Computed values

According to DFT-r2SCAN, a Sr3Au2In7(100) slab (space group C2/m) (10.0 Å slab) has a DOS within ~0.2 eV of E_F of 0.487 states/eV per atom.